Calculated properties

Li2HfBr6 (R-3)
functional: PBEsol
static dielectric constant: 8.1

Mn2FeHf3Sb6 (P-31m)
functional: SevenNet-0 (machine-learned potential)
volume: 22.4 Å³/atom

BeHg3S2Se2 (Fmm2), (001) plane strained biaxially by -2%
functional: PBEsol
energy relative to the unstrained cell: 3.731 meV/atom
mean in-plane stress, positive in tension: -1.293 GPa

CdGe2As2 (R-3m)
functional: rVV10
lowest optical phonon at the zone centre (negative if imaginary): 53.62 cm⁻¹

ZrPdAg2 (I4/mmm)
functional: BEEF-vdW
density of states within about 0.2 eV of the Fermi level: 0.779 states/eV per atom
mean Fermi velocity: 2.969 10⁵ m/s

PdP2O6 (Pmna)
functional: r2SCAN
mean electronic relative permittivity: 3.026
long-wavelength refractive index (mean over directions): 1.740

CdSbO2I (P21/m)
functional: r2SCAN
remark: without LO-TO splitting
highest zone-center phonon frequency: 563 cm-1

La2Ag2SiZn (P3m1), at the lattice parameters of La2Ag2SiSn
functional: HSE03
calculated band gap: 0.00 eV

ordered In0.25Al0.75P0.75Sb0.25 (Pmm2), (001) plane strained biaxially by +1.5%
functional: PBEsol
remark: without LO-TO splitting
highest zone-center phonon frequency: 408 cm-1

Hf2GaN (R3m), P = 7.5 GPa
functional: MACE-MPA-0 (machine-learned potential)
volume: 14.9 Å³/atom

TiP2O6F2 (P-3m1), +1.5% (0001) biaxial strain, out-of-plane dimension fixed
functional: HSE06+D3
calculated smallest direct gap: 3.987 eV
energy relative to the unstrained cell: 4.113 meV/atom
mean in-plane stress, positive in tension: 4.010 GPa

ordered FrLiHgTe1.5Se0.5 (C2)
functional: vdW-DF-cx
mean electron effective mass: 0.10 m_e

Li2InI3 (P-4m2), P = 4 GPa
functional: BEEF-vdW
volume: 30.0 Å³/atom

ZnGaPO (Pca21)
functional: HSE06
volume: 15.8 Å³/atom

ScZrRuZn (F-43m)
functional: PBEsol
bulk modulus: 137 GPa

Ba2SnPbO6 (C2/m), -2% uniaxial strain parallel to [100]
functional: r2SCAN
remark: without LO-TO splitting
highest zone-center phonon frequency: 703 cm-1

Ni2Cu2Al (I4/mmm), (001) plane strained biaxially by +2%
functional: r2SCAN
lowest optical phonon at the zone centre (negative if imaginary): 164.4 cm⁻¹

ordered SrPdMnSi0.5Ge1.5 (C2)
functional: r2SCAN
net magnetic moment: 0.72 μB/atom

TiPt4Al (Cmmm), (001) plane strained biaxially by +1%
functional: HSE06
volume: 15.1 Å³/atom

Sn3SeTeS (C2)
functional: PET-MAD-S 1.6 (machine-learned potential)
remark: doubtful: the cell and its end members may not have kept one structure
energy of mixing from Sn3SeTe2 and Sn3SeS2 in the Immm structure: 19.79 meV/atom

GeGaSbSe (P3m1)
functional: r2SCAN+D3(BJ)
volume: 27.3 Å³/atom

O (P42/mnm)
functional: rVV10
volume: 17.5 Å³/atom

Ca2BiSb2 (Immm), +2.4% biaxial strain in the (100) plane, other dimensions held
functional: rMS-RPBEl
density of states within about 0.2 eV of the Fermi level: 0.437 states/eV per atom
energy relative to the unstrained cell: 9.394 meV/atom
mean in-plane stress, positive in tension: 1.909 GPa

ilmenite-type MnNiO3, (0001) plane strained biaxially by -3%
functional: HSE06
strain normal to the (0001) plane: 2.545 %

Pd3RhCo6 (Amm2)
functional: PBEsol
bulk modulus: 226 GPa

Bi2Te5 (C2/m)
functional: rVV10
remark: without LO-TO splitting
highest zone-center phonon frequency: 134 cm-1

Ga2B3As3Sb2 (Imm2), P = 16 GPa
functional: HSE06
volume: 16.6 Å³/atom

half-Heusler TiPdGe
functional: PBEsol
lowest optical phonon at the zone centre (negative if imaginary): 208.2 cm⁻¹
mean electronic relative permittivity: 21.50
long-wavelength refractive index (mean over directions): 4.637
birefringence (extraordinary less ordinary index): 0.000

Ba2SrRuO6 (I4/m), (001) plane strained biaxially by -0.5%
functional: SOGGA11
remark: not the ground state
density of states within about 0.2 eV of the Fermi level: 0.579 states/eV per atom
spin polarisation near the Fermi level: 96.04 %
largest spin moment on one atom: 1.252 μB
energy relative to the unstrained cell: 0.567 meV/atom
mean in-plane stress, positive in tension: -0.683 GPa

HfVO4 (I41md)
functional: HSE06
net magnetic moment: 0.17 μB/atom

ordered Rb0.5Na0.5InSi (P4mm)
functional: HSEsol
calculated band gap: 0.00 eV

MgNiSc2 (P4/mmm)
functional: PET-OMAD-S (machine-learned potential)
volume: 18.2 Å³/atom